Simulation summary

rhombohedral Hf$_{4}$CN in R-3m by r2SCAN → formation energy -1.02 eV per atom
tetragonal Mo$_{2}$NbO$_{6}$ in P4$_{2}$/mnm by r2SCAN → largest atomic moment 0.89 μB, magnetisation 0.00 T, lead of parallel spins over the best other order -69 meV per magnetic atom
tetradymite-type Bi$_{2}$TeSe$_{2}$ by r2SCAN+rVV10 → formation energy -0.35 eV per atom [experimental value: formation enthalpy = -128 kJ/mol]
hexagonal Ni$_{2}$La$_{5}$Si$_{3}$ in P6$_{3}$/m by r2SCAN → volume 24.8 Å³ per atom
orthorhombic Nd$_{3}$SiTe$_{2}$ in Immm by r2SCAN+rVV10 → volume 30.7 Å³ per atom
triclinic SnPbKRbBr$_{2}$Cl$_{4}$ (11-2) in P-1 by r2SCAN+rVV10 (remark: perhaps lowered by a distortion) → surface energy 0.20 J/m²
orthorhombic CuGeO$_{3}$ (001), on: cation by r2SCAN → adsorption energy of H2O on a metal or metalloid ion -0.44 eV, adsorption energy of NH3 on a metal or metalloid ion -0.49 eV, adsorption energy of H2O on a metal or metalloid ion less that of NH3 0.06 eV
tetragonal LaB$_{3}$N in I4/mmm by r2SCAN → volume 11.9 Å³ per atom
Mn3Si2O(PO4)6 in P-31c by r2SCAN+U → net magnetic moment 0.00 μB per atom
famatinite-type GaIn$_{3}$As$_{4}$ by HSE06+D3 → net magnetic moment 0.00 μB per atom
monoclinic TaNiNdCaO$_{6}$ (010) in Pc, against: GaAs by r2SCAN+U (remark: 4f levels left out) → semilocal ionisation energy 6.60 eV, semilocal electron affinity 2.55 eV
triclinic Ag$_{2}$VO$_{6}$As in P-1 by the study of doping limits (r2SCAN, against HSE06's band edges) → n-type doping limit below the conduction-band bottom 0.87 eV, p-type doping limit above the valence-band top 1.17 eV
monoclinic Hg$_{2}$OCl in P2/c by r2SCAN+rVV10 → formation energy -0.46 eV per atom
Heusler FeCo$_{2}$Si (110) by PET-MAD, on structures that it relaxed and DFT didn't (remark: on (110), C next to Co and Fe, O to Co, Fe and Si) → energy of CO's fragments side by side by a learned potential, which relaxed the structures -1.63 eV
hexagonal Cd$_{3}$Ti (20-21) in P-6m2 by r2SCAN+rVV10 → surface energy 1.07 J/m²
monoclinic ZnLi$_{10}$GeSi$_{4}$Te$_{4}$Se$_{12}$ in C2 by r2SCAN+rVV10 → density 3.83 g/cm³, energy above competing phases 27 meV/atom, cohesive energy 3.49 eV/atom
orthorhombic Al$_{2}$Cu$_{3}$Ba in Cmmm by r2SCAN → shear modulus 31 GPa, Young's modulus 81 GPa
hexagonal GdCa$_{7}$F$_{16}$ in P-6m2 by r2SCAN → volume 12.6 Å³ per atom
Sc4Hf3N8 in I4/mmm, interstitial He by r2SCAN → binding energy of one added He atom -0.70 eV, volume that one added He atom takes up 3.6 Å³, change of the cell's net moment with one He atom added 0.00 μB
tetragonal Zr$_{2}$GeO$_{6}$ in I4$_{1}$/a by r2SCAN → bulk modulus 220 GPa
monoclinic Zr$_{24}$CaNa$_{9}$N$_{36}$ in P2 by r2SCAN → formation energy -1.60 eV per atom
ReB2-type WB2 in P63/mmc, (10-10) surface by r2SCAN → work function 4.35 eV
rhombohedral MgB$_{2}$C$_{2}$ in R-3c by r2SCAN → volume 9.5 Å³ per atom
hexagonal TiScSb in P6$_{3}$/mmc by r2SCAN+rVV10 → net magnetic moment 0.00 μB per atom
tetragonal Ir$_{4}$Sc$_{5}$Si$_{10}$ in P4/mbm by r2SCAN → bulk modulus 153 GPa
monoclinic GaBe$_{2}$PN$_{4}$ in Pc by HSE06 → least vertical distance from the electrons' band to the next, near its edge, in HSE06, up to 5 eV 0.05 eV
tetragonal W$_{10}$V$_{2}$N$_{13}$ in P4/mbm by r2SCAN → net magnetic moment 0.00 μB per atom
tetragonal ZrHf$_{2}$O$_{6}$ in P4$_{2}$/mnm by r2SCAN → net magnetic moment 0.00 μB per atom
cubic FeAcO$_{3}$ in Pm-3m by r2SCAN → net magnetic moment 0.00 μB per atom
tetragonal SnTe$_{3}$ (001) in P4/mmm by r2SCAN+rVV10 → work function 4.76 eV
orthorhombic CuIrB in Fdd2, slab: large by r2SCAN → adsorption energy of NH3 by r2SCAN -1.32 eV
La3Cu3Sb4 in I-43d by r2SCAN → volume 24.1 Å³ per atom